Simulation summary

Compound, Space group, System, Method, Remark, Result
orthorhombic CaCdOS, Pmm2, -, HSE06, -, mean nearest-neighbour (NN) separation for cadmium 2.262 Å
Ti2CSb, R-3m, "neutral Ti vacancy, 28-atom cell, from the pure elements", HSE06, doubtful: it includes the strain energy of another functional's geometry, formation energy E_f 2.94 eV
orthorhombic TiNbO4, Pmma, "(100) facet, 5.8 Å film", LDA, -, total magnetic moment per atom 0.00 μB/atom
tetragonal BeZn4S5, I-4m2, "(100) facet, 5.6 Å film", r2SCAN, -, electron affinity 3.70 eV
half-Heusler ZrIrAs, F-43m, -, SCAN+rVV10, -, calculated widest gap in the density of states around EF 0.402 eV; calculated E_LUMO − E_HOMO 0.402 eV
InGa2N2As, P3m1, "(11-20) surface, 7.1 Å film", optB88-vdW, -, electron affinity 4.50 eV
orthorhombic Zn8N4HF3, C222, -, r2SCAN, -, enthalpy of formation -0.70 eV atom⁻¹
hexagonal Pt2Te, P6_3/mmc, "(0001) facet, 17.4 Å film", PBEsol, -, electronic DOS in a window of about ±0.2 eV centered on the Fermi energy 0.393 states/eV per atom